First-principles data

r2SCAN meta-GGA predicts that Co₂GaZr₆ (Immm) has a plasma frequency ωp of 1.62 eV, an rms electron group velocity at EF of 1.69 ×10⁵ m/s, a ρ0 × λ of 34.3 ×10⁻¹⁶ Ω m², a min. plasma freq. of 1.50 eV, a ħω_p (max) of 1.69 eV and an electrical resistivity times electron mean free path (ρ·λ) for transport along the best axis of 32.6 ×10⁻¹⁶ Ω m². r2SCAN meta-GGA predicts that Ba₃O₉Ru₂Yb (P6₃/mmc) has a Ba 5d partial density of states at the Fermi level per eV per Ba atom of 0.005, an Yb 5d partial density of states at the Fermi level per eV per Yb atom of 0.008, an Yb 4f partial density of states at the Fermi level per eV per Yb atom of 1.10, a Ru 4d partial density of states at the Fermi level per eV per Ru atom of 0.12 and an O 2p partial density of states at the Fermi level per eV per O atom of 0.023. r2SCAN meta-GGA gives PtRu₃Ti₄ (Pmmm) a Ti 3d partial density of states at the Fermi level per eV per Ti atom of 0.97, a Ru 4d partial density of states at the Fermi level per eV per Ru atom of 0.42 and a Pt 5d partial density of states at the Fermi level per eV per Pt atom of 0.83. r2SCAN meta-GGA gives Al₆Au₂Zn (Immm) a mean atoms-in-molecules (AIM) charge on Au of -3.80 e, a mean atoms-in-molecules (AIM) charge on Zn of -2.59 e and a mean atoms-in-molecules (AIM) charge on Al of 1.70 e. r2SCAN meta-GGA predicts that W2PdPt8 (C2/m) has an interband ε2 at 3 eV of 20 and an interband ε2 at 5 eV of 7.2. r²SCAN+rVV10 gives BaCu₂SSe₃Si (P1) a mean atoms-in-molecules (AIM) basin volume for Ba of 27.1 Å³, a mean atoms-in-molecules (AIM) basin volume for Cu of 16.2 Å³, a mean atoms-in-molecules (AIM) basin volume for Si of 7.6 Å³, a mean atoms-in-molecules (AIM) basin volume for Se of 31.3 Å³ and a mean atoms-in-molecules (AIM) basin volume for S of 30.3 Å³. r2SCAN meta-GGA predicts that Nb₂Pt₉Sc (P4/mmm) has a reflectance at a wavelength of 450 nm of 61 %, a reflectance at a wavelength of 550 nm of 59 %, a reflectance at a wavelength of 633 nm of 58 % and a reflectance at a wavelength of 650 nm of 57 %. r²SCAN+rVV10 predicts that C₁₆H₁₆Cl₂N₄O₆ (P1̄) has an energy above the convex hull of 218 meV per atom, a cohesion energy of 4.92 eV atom⁻¹ and a ρ_calc of 1.58 g/cm3. r2SCAN meta-GGA gives B₂CIr₂Np (I4/mmm) a calculated bandgap energy of 0.00 eV. r²SCAN+rVV10 gives Y6InAs2Se3 (C2/m) an elastic tensor component C46 of -12.4 GPa. r2SCAN meta-GGA predicts that CuNb₆V (I4/mmm) has a shortest Nb–Cu distance of 2.77 Å, a shortest Nb–V distance of 2.77 Å and a closest Nb–Nb contact distance of 2.79 Å. r2SCAN meta-GGA predicts that PbPt₂Yb₂ (P4/mbm) has an interband ε2 at 0.5 eV of 84, an interband ε2 at 0.75 eV of 93, an interband ε2 at 1 eV of 42, an interband ε2 at 1.25 eV of 25, an interband ε2 at 1.5 eV of 24 and an interband ε2 at 2 eV of 18. r2SCAN meta-GGA gives CaCu₄Rh₂ (I4/mmm) a volume-normalized absorption cross section of a small nanosphere in water (400–700 nm) of 17 μm²/μm³ and a volume-normalized absorption cross section of a small nanosphere in water (700–1350 nm) of 5.7 μm²/μm³. r2SCAN meta-GGA predicts that Ag₃Sc₃Se₈Zr (R3̄m) has a calculated bandgap energy of 1.05 eV. r²SCAN + spin-orbit coupling predicts that La₂O₄Sr (Cmcm) has a VB spin splitting of 0.00 meV, a VB spin-splitting coefficient α of 0.00 eV Å, a CB spin splitting of 0.00 meV and a conduction band spin splitting parameter αc of 0.00 eV Å. r2SCAN meta-GGA gives Al₂Rh₃Sr (P6/mmm) a volume per atom of 17.6 Å3/atom. r2SCAN meta-GGA gives VCrGeC (P-3m1) an incompressibility of 172 GPa. r2SCAN meta-GGA gives AlCo₄CuSe₈ (F4̄3m) a density of states effective mass for electrons of 3.7 mₑ, a CB effective density of states at 300 K of 1.8e+20 cm⁻³, a splitting between the lowest and second-lowest conduction bands of 0.01 eV, an effective mass (holes) of 3.0 mₑ, a density of states effective mass of holes of 6.8 mₑ and a VB effective density of states at 300 K of 4.4e+20 cm⁻³. r2SCAN meta-GGA gives Mg₅Ni₂Y (Immm) an elastic tensor component C44 of 17.4 GPa, an elastic tensor component C55 of 37.2 GPa and an elastic tensor component C66 of 47.2 GPa. r²SCAN+U predicts that Ca₅Co₄Fe₄O₂₄Sr₃ (P1) has a shortest Co–O distance of 1.77 Å, a shortest Fe–O distance of 1.83 Å, a shortest Ca–O distance of 2.34 Å and a shortest Sr–O distance of 2.45 Å. r2SCAN meta-GGA gives Ag₄GeO₅ (I4) a shortest Ge–O distance of 1.82 Å and a shortest Ag–O distance of 2.20 Å. r2SCAN meta-GGA gives Al₃PtSn₂Y₃ (P6̄2m) a reflectance at a wavelength of 450 nm of 47 %, a reflectance at a wavelength of 550 nm of 50 %, a reflectance at a wavelength of 633 nm of 51 % and a reflectance at a wavelength of 650 nm of 51 %. r2SCAN meta-GGA predicts that GeLa₃Ru (Pm) has a B of 54.1 GPa. r²SCAN+rVV10 gives C4H12Cl2CoN20 (P4nc) a calculated minimum vertical gap between the valence and conduction bands of 2.18 eV. r2SCAN meta-GGA gives FeNi₄Pt₄ (I4/mmm) an EFG tensor eigenvalue Vzz for Fe of 3.28 ×10²¹ V/m², an iron electric field gradient (EFG) asymmetry parameter of 0.00, an EFG tensor eigenvalue Vzz for Ni of 2.10 ×10²¹ V/m², a nickel electric field gradient (EFG) asymmetry parameter of 0.85, a modulus of the nickel nuclear quadrupole coupling e²Qq/h of 8.24 MHz and a highest-frequency Ni NQR line of 4.59 MHz. r²SCAN+U+rVV10 gives Ba₂Cl₈MnRb (P1̄) a mean atoms-in-molecules (AIM) charge on Rb of 0.89 e, a mean atoms-in-molecules (AIM) charge on Ba of 1.61 e, a mean atoms-in-molecules (AIM) charge on Mn of 1.60 e and a mean atoms-in-molecules (AIM) charge on Cl of -0.71 e. r2SCAN meta-GGA gives Ni₆PSi₂ (P6̄2m) an incompressibility of 213 GPa. r2SCAN meta-GGA predicts that Y4GeSe3 (I4/mmm) has a reflectance at a wavelength of 450 nm of 29 %, a reflectance at a wavelength of 550 nm of 29 %, a reflectance at a wavelength of 633 nm of 25 % and a reflectance at a wavelength of 650 nm of 24 %. r2SCAN meta-GGA predicts that AuK₂O₆Pu (I4/mmm) has an E(VB) − E(VB−1) in the spin channel of the valence-band maximum of 0.05 eV. r2SCAN meta-GGA predicts that Ag₂Pd (C2/m) has a Pd 4d electron count per atom (filled states) of 9.5, a band center ε_4d − EF of occupied Pd states of -2.13 eV, an Ag 4d electron count per atom (filled states) of 9.9 and a band center ε_4d − EF of occupied Ag states of -4.58 eV. r2SCAN meta-GGA predicts that CLi₂O₇PTl (P2₁/m) has an effective electron mass in the b direction of 0.59 mₑ, a CB effective mass me* at 5° from the a* direction of 0.82 mₑ and an electron effective mass at 5° from the c axis of 1.2 mₑ. r2SCAN meta-GGA gives GaMgRh₂ (P4/mmm) a plasma frequency ωp of 5.95 eV, an rms electron group velocity at EF of 7.97 ×10⁵ m/s, a ρ0 × λ of 11.5 ×10⁻¹⁶ Ω m², a min. plasma freq. of 5.92 eV, a ħω_p (max) of 6.01 eV and an electrical resistivity times electron mean free path (ρ·λ) for transport along the best axis of 11.4 ×10⁻¹⁶ Ω m².